Task: estimate the HSE06 hybrid DFT result for C10H12N2O5 [P2_1, no. 4].
Answer: computed minimum direct band gap 4.70 eV and computed E_gap with SO coupling 4.65 eV

Q: What does HSE06 hybrid DFT give for Rb2ScSi4O10F [P2_1/m, no. 11]?
A: The computed minimum direct band gap is 6.89 eV and the computed E_gap with SO coupling is 6.86 eV.

Q: What does HSE06 hybrid DFT give for sodium neodymium sulfide (NaNdS2) [R-3m, no. 166] (remark: 4f levels left out)?
A: The computed minimum direct band gap is 3.72 eV.

Q: What does HSE06 hybrid DFT give for potassium actinium plutonium telluride (K2AcPuTe4) [P2/m, no. 10]?
A: The computed minimum direct band gap is 2.24 eV.

Q: What does HSE06 hybrid DFT give for C11H15BO3 [P-1, no. 2]?
A: The computed minimum direct band gap is 4.50 eV and the computed E_gap with SO coupling is 4.41 eV.

Task: estimate the HSE06 hybrid DFT result for lithium beryllium nitride (LiBeN) [P2_1/c, no. 14].
Answer: computed minimum direct band gap 4.17 eV and computed E_gap with SO coupling 3.90 eV

Task: estimate the HSE06 hybrid DFT result for silver protactinium fluoride (Ag3PaF8) [I4/mmm, no. 139].
Answer: computed minimum direct band gap 4.10 eV, computed E_gap with SO coupling 3.81 eV and computed lowest direct energy gap with spin–orbit effects 3.85 eV

Q: What does HSE06 hybrid DFT give for CaCd(OH)2Cl2 [P3m1, no. 156]?
A: The computed minimum direct band gap is 4.97 eV and the computed E_gap with SO coupling is 4.90 eV.